Computed values

Compound, Symmetry, Functional, Static dielectric constant
triclinic RbTeS2, "P1, No. 1", r2SCAN, 21
monoclinic LaScGeO5, "C2/c, No. 15", PBEsol, 24